{"compound": "polar orthorhombic (Pca21) Hf0.5Zr0.5O2 with Ti on 6.25% of the cation sites", "system": "(001) film at 0% biaxial strain, one quasi-random Hf15Zr15Ti2O64 cell, lowest unconstrained path found for polarization reversal in 32 formula units", "method": "HSE06 on r2SCAN+rVV10 geometries", "remark": "not checked against measurements", "ferroelectric switching barrier [meV per formula unit]": 37.5}
{"compound": "monoclinic (P21/c) HfO2 with In on 12.5% of the cation sites and compensating vacancies on 3.12% of the O sites", "system": "stress-free, one quasi-random Hf28In4O62 cell", "method": "PBEsol", "remark": "not checked against measurements", "total energy relative to the ferroelectric orthorhombic phase (Pca21) [meV per formula unit]": -52.0}
{"compound": "non-crystalline InGaZnO₄ formed by cooling at 270 kelvin per picosecond", "system": "In atom (bonded to 4 O at 2.03 to 2.12 Å), sample 7, generated by quenching, no defect introduced", "method": "LAK on r2SCAN geometries", "remark": "such values missed their lab check, which had only other elements; a learned potential made the glass", "¹¹⁵In C_Q [MHz]": 185}
{"compound": "α-Al₂O₃ (0001), clean surface", "system": "ligand transfer O* + SiF4 → O-SiF3* + F*, which hands F to a top Al atom (originally bonded to 3 O), simulation cell with a 1.37 nm² cross-section parallel to the surface", "method": "transition-state theory on HSE06-D3(BJ)//r2SCAN+rVV10", "remark": "not checked against measurements; the saddle may be that of another motion", "log10 k (k in s⁻¹) at 150 °C, starting from the adsorbed state": 7.8, "log10 k (k in s⁻¹) at 250 °C, starting from the adsorbed state": 8.8, "log10 k (k in s⁻¹) at 350 °C, starting from the adsorbed state": 9.4}
{"compound": "gaseous HfH4", "system": "name: hafnium tetrahydride", "method": "ωB97X-D3(BJ)", "ZPVE [eV]": 0.619, "lowest harmonic vibrational frequency [1/cm]": 558, "highest harmonic vibrational frequency [1/cm]": 1803}
{"compound": "gas-phase dissociation GaCl3(py) → GaCl3 + pyridine", "system": "py: pyridine", "method": "ωB97M-V//ωB97X-D3(BJ)", "remark": "not checked against measurements", "bond dissociation energy (BDE) at 0 K [eV]": 1.47}
{"compound": "Ge(HO₂)(OH)₄⁻ (aq)", "system": "trigonal bipyramidal, singlet, ligand bound by 1 O, protonated at O; ligand, in any protonation state: peroxide", "method": "ωB97M-V/SMD//B3LYP-D4 with 12 explicit outer waters", "total IAO charge on the outer water molecules [e]": -0.29}
{"compound": "Ru(0001) with 4.0 F per nm² on its terrace", "system": "etch step *RuF5 + *F → RuF6(g) (the Ru is an adatom, and takes F from the terrace), 1.01 nm² cell", "method": "RPBE//r2SCAN+rVV10", "remark": "not checked against measurements", "energy change to the adsorbed product in its lowest-energy binding mode found [eV]": 0.59}